Calculated properties

With r2SCAN meta-GGA, we obtain for HgZn4SSe4 (R3m, No. 160) ((10-10) in-plane biaxial strain of -0.5%) a volume of 23 Å³/atom.
Calculations on Ir3Zn (P4/mmm) with HSE06 hybrid DFT (remark: doubtful: it includes the strain energy of another functional's geometry) yield a formation energy of -0.1 eV/atom.
With GGA-PBEsol, we obtain for TaNb2Al (P4/mmm, No. 123) a density of states within about 0.2 eV of the Fermi level of 0.620 states/eV per atom, a shear modulus (Hill average) of 72.08 GPa, a Young's modulus (Hill average) of 190.1 GPa, an elastic constant C11 of 255.1 GPa, an elastic constant C12 of 148.5 GPa and an elastic constant C13 of 124.7 GPa.
Calculations on C15b Laves phase MgCu4Sn ((001) in-plane biaxial strain of +2%) with PET-OMAD-S (machine-learned potential) yield an energy relative to the unstrained cell of 5.260 meV/atom and a mean in-plane stress, positive in tension of 2.889 GPa.
With HSE06 hybrid DFT, we obtain for HfNiCuAl (F-43m, No. 216) a formation energy of -0.5 eV/atom.
With r2SCAN meta-GGA, we obtain for BeCd2Te3 (P3m1, No. 156) ((0001) in-plane biaxial strain of +1.2%) (remark: without LO-TO splitting) a highest zone-center phonon of 472 cm-1.
With r2SCAN meta-GGA, we obtain for K2PtF4Cl2 (I4/mmm, No. 139) (remark: doubtful) a hole mass (harmonic mean over directions) of 2.169 m_e.
Calculations on InAl4As2Sb3 (Cm) (-1% uniaxial strain along [010]) with r2SCAN meta-GGA yield a theoretical band gap of 1.1 eV.
With GGA-PBEsol, we obtain for BaAcGaO4 (I4mm) a bulk modulus of 136 GPa.
With vdW-DF3-opt2, we obtain for Hf2SnS3Se3 (R3, No. 146) a formation energy of -1.1 eV/atom.
With GW (G0W0 from r2SCAN), we obtain for AgRhSnS4 (Imma, No. 74) a theoretical band gap of 1.5 eV.
Calculations on Ag2Al2S3Te (C2) with GGA-PBEsol yield a mean electronic relative permittivity of 6.972 and a long-wavelength refractive index (mean over directions) of 2.640.
Calculations on TaNbP2O10 (Amm2, No. 38) with N12 yield a mean electronic relative permittivity of 3.641 and a long-wavelength refractive index (mean over directions) of 1.908.
With SevenNet-l3i5 (machine-learned potential), we obtain for Ga2AlPAs2 (P3m1) an elastic constant C44 of 29.12 GPa, a Poisson's ratio (Hill average) of 0.286, a Vickers hardness (empirical estimate) of 5.028 GPa, a longitudinal speed of sound in a polycrystal of 5.114 km/s, a transverse speed of sound in a polycrystal of 2.797 km/s and an elastic Debye temperature of 328.5 K.
Calculations on 211 MAX phase Ta2AlC with GGA-PBEsol yield a lowest optical phonon at the zone centre (negative if imaginary) of 64.27 cm⁻¹.
Calculations on MgCdZnO3 (P3m1) with r2SCAN meta-GGA yield a lattice constant a of 3.317 Å, a lattice constant c of 8.348 Å, a density of 5.220 g/cm³, a mean distance to the nearest neighbour of 1.997 Å, a shortest distance from Cd to its first shell of neighbours of 2.164 Å and a longest distance from Cd to its first shell of neighbours of 2.203 Å.